Calculated properties

Within HSE06, a titanium interstitial defect in monoclinic hafnium oxide (P2_1/c) (net spin 0 μB at charge +2 and 1 μB at charge +1) (remark: the spin is unsure; a lower electronic state was found; such barriers missed their lab check, and real ones can be far lower) is found to have a classical barrier to electron trapping by the defect in charge state +2, from configuration-coordinate curves of 0.16 eV and a nonradiative electron capture barrier in the Marcus approximation, charge state +2 before capture of 0.15 eV.